Computed values

B2GP-PLYP-D3(BJ)//ωB97X-D3(BJ) predicts that gaseous ZrCpF⁻ (quartet, anion of: (cyclopentadienyl)fluorozirconium) (remark: a ground state's spin is unsure) has an E_elec(S = 1/2) − E_elec(S = 3/2) of 0.00 eV.